Calculated properties

Calculations on a S–S defect pair (SSi–SSi) in c-Si (charge +1, spin 1/2, about D3d symmetry) with PBEsol on HSE06 geometries (remark: probably depends on the cell's size; sensitive to the k-mesh) yield a combined contribution of all sulfur atoms to the net spin magnetisation of 0.04 electrons and a combined contribution of all silicon atoms to the net spin magnetisation of 0.96 electrons.

Calculations on interstitial F at the coincidence interface of Si-terminated CoSi2(111) with two sheets of graphene (one solute atom per 1.10 nm², matched at 3:7 surface cells, rotated by 10.9°, graphene strained by 0.1% and 0.1%) with rev-vdW-DF2 (remark: not checked against measurements; an idealized interface, with no sites tried inside the graphene) yield a segregation energy from its most stable form, which pushes one Co off its site into an interstice, in bulk CoSi2 (negative if bound) (most stable site) of -2.53 eV.

Calculations on an O atom (bonded to 1 Ga and 2 Zn; to 2 Ga and 1 Zn without the defect; 3.71 Å from the defect) at interstitial H (charge -1; as a hydroxyl; nearest metals Zn at 2.3 Å, Zn at 2.4 Å, Zn at 2.4 Å, Zn at 2.7 Å and Ga at 2.9 Å) in amorphous Ga-Zn oxide (Ga:Zn = 1:2) with r²SCAN (remark: not checked against measurements; a learned potential made the glass; it may ionize in a larger cell; metals trap two of the electrons, and in HSE06 such forms are almost never as stable as charge +1; includes a lasting rearrangement of the glass; without the cell's charged background, about 0.2 eV higher per unit of positive charge; with the core hole its sign may differ) yield an initial-state oxygen 1s core-electron binding energy minus its mean value in the film without defects of -0.57 eV and an O 1s binding energy shift in the initial-state approximation, relative to the same atom without the defect of -0.82 eV.

Calculations on Pd substituting for W at a ⟨100⟩ edge dislocation in W (Im-3m) (Burgers vector ⟨100⟩, line along ⟨011⟩, glide plane (011), one defect per 8.9 Å of line) with RPBE on PBEsol geometries (remark: the same calculation in r2SCAN missed its lab check) yield a dislocation binding energy Eb (Eb > 0 means attraction) of 1.59 eV.

With PBEsol on r2SCAN geometries, we obtain for an Os interstitial defect (Os_i) in MoSi2 (I4/mmm) (remark: not checked against measurements; may not be converged with the cell's size) an Os defect formation energy (reference: elemental bulk Os) of 6.49 eV.

With ωB97M-V/SMD//B3LYP-D4 with 12 explicit outer waters and a learned potential's vibrations, we obtain for the aqueous conversion of [Pb(C6H5O2)(H2O)2]⁺ (seesaw, singlet, ligand bound by 1 phenolic O and 1 phenolic OH, protonated at coordinated phenolic O) to [Pb(C6H5O2)(H2O)5]⁺ (pentagonal pyramidal, singlet, ligand bound by 1 phenolic O, protonated at phenolic O) (balanced by liquid water; ligand, in any protonation state: catecholate) (remark: not checked against measurements; unsure by about 10 kJ/mol) a ΔG° at 25 °C of 13.0 kJ/mol.

With r2SCAN ΔSCF on r2SCAN+rVV10 geometries, we obtain for a surface Ga atom (bonded to 3 N, and to C of the adsorbate; 0.1 Å above the adsorbate-free surface's top heavy atom; one of 2 alike) beside reacted AlEt3 (split into C2H5Al (on Ga and N) and 2 × C2H5 (on Ga)) on clean GaN(10-10) surface (coverage 1.01 per nm²) (remark: its lab check passed, but had no case like this; its calibration, in a metal, may not carry over; other products may be lower) a binding energy Eb of the gallium 2p3/2 level with respect to the vacuum level of the surface without adsorbates (calibrated to one measured line) of 1121.54 eV.

Calculations on the reaction O-SiH2(NMe2)* + O3 → O-SiH(NMe2)(OOOH)* (oxidant's insertion; following O-H* + SiH2(NMe2)2 → O-SiH2(NMe2)* + HNMe2; the grafted Si is bonded to one O of the surface) on SiO2(101) surface (α-cristobalite) bearing 4.9 OH/nm² as single silanols (1.63 nm² cell) with r2SCAN+rVV10 yield a Si-O bond length of the newly formed bond in the product of 1.68 Å and a H-O bond length of the newly formed bond in the product of 0.98 Å.

Calculations on germanium interstitial in amorphous AlN (charge +4, Fermi level at mid-gap, mean over cells' lowest sites) with HSE06 on r2SCAN geometries (remark: not checked against measurements; a learned potential made the glass) yield a solution energy (atomic Ge reference) of 0.35 eV.

Calculations on a Ca–vacancy defect pair (CaHf–VO) in baddeleyite-type HfO2 (on the O site with 3 Hf neighbours at a mean 2.08 Å, net spin 0 μB at charge 0 and 1 μB at charge -1, in a metastable form at charge -1) with r²SCAN (remark: such energies were too low in their lab check) yield an optical ionization energy (vertical) for electron detrapping from charge -1 of 2.31 eV.

Calculations on vacancy-assisted Mo migration in TiSi2 (Cmcm) (on Ti's site, paired with a vacancy of Ti, axes a < c < b) with RPBE on r2SCAN geometries (remark: the same calculation in r2SCAN missed its lab check) yield a diffusion activation energy at constant vacancy concentration of 4.67 eV.

Calculations on HI* + * → H* + I* on Si/Ti-terminated Ti5Si3(0001), with * a surface site with optB88-vdW//rev-vdW-DF2 (remark: not checked against measurements; the program warned about an electronic state) yield a ΔrE for separately adsorbed species of -3.45 eV.